DFT results

When tetragonal Mn2FeGe (P4/mmm, #123) is calculated with rMS-RPBEl, the density of states N(E) averaged over approximately EF ± 0.2 eV is 0.427 states/eV per atom, the mean Fermi velocity ⟨vF⟩ is 2.695 10⁵ m/s, the spin polarisation in the vicinity of the Fermi level is -39.64 % and the maximum spin magnetic moment on a single atom is 2.230 μB. We ran mBEEF on tetragonal Pt2Ni3Al5 (P4/mmm, #123) and found that its density of states N(E) averaged over approximately EF ± 0.2 eV is 0.374 states/eV per atom. When TiMoZrS3Se3 (R3) is calculated with vdW-DF-C09, the density of states N(E) averaged over approximately EF ± 0.2 eV is 0.616 states/eV per atom, the spin polarisation in the vicinity of the Fermi level is 17.66 % and the maximum spin magnetic moment on a single atom is 0.795 μB. We ran rev-vdW-DF2 on HfTiSSe3 (Pm) (+3% shear strain between [010] and [100]) and found that its density of states N(E) averaged over approximately EF ± 0.2 eV is 0.182 states/eV per atom, its total energy per atom referenced to zero strain is 0.884 meV/atom and its shear component of the stress tensor is 0.411 GPa. We ran optB88-vdW on tetragonal Ag5Al2 (I4/mmm, #139) (under 7.5 GPa) and found that its density of states N(E) averaged over approximately EF ± 0.2 eV is 0.226 states/eV per atom. We ran r²SCAN+rVV10 on a freestanding sheet of Sn4Se3Te5 and found that its density of states N(E) averaged over approximately EF ± 0.2 eV is 0.209 states/eV per atom. When AgCuZnGeTe4 (I-4) is calculated with BEEF-vdW, the density of states N(E) averaged over approximately EF ± 0.2 eV is 0.103 states/eV per atom. When tetragonal TaTiCo4Al2 (P4/mmm, #123) is calculated with DFT-LDA, the density of states N(E) averaged over approximately EF ± 0.2 eV is 0.872 states/eV per atom, the spin polarisation in the vicinity of the Fermi level is 1.82 % and the maximum spin magnetic moment on a single atom is 0.477 μB. When rhombohedral CuGaSeTe (R3m, #160) is calculated with r²SCAN+D3(BJ), the density of states N(E) averaged over approximately EF ± 0.2 eV is 0.494 states/eV per atom. We ran DFT-LDA on NiPd2Sn4 (Cm) and found that its density of states N(E) averaged over approximately EF ± 0.2 eV is 0.392 states/eV per atom. We ran GFN1-xTB (tight binding) on SnSi8C (R3m) (-1.6% uniaxial strain along [11-20]) and found that its density of states N(E) averaged over approximately EF ± 0.2 eV is 0.149 states/eV per atom. When tetragonal NiIn5 (P4/mmm, #123) is calculated with r2SCAN meta-GGA, the density of states N(E) averaged over approximately EF ± 0.2 eV is 0.525 states/eV per atom and the total-energy difference E − E_Pmma is 71.57 meV/atom.